According to r²SCAN, Al1 Co1 Sb2 Se6 (space group P21/m) has an electronic contribution to the dielectric constant of 14.60.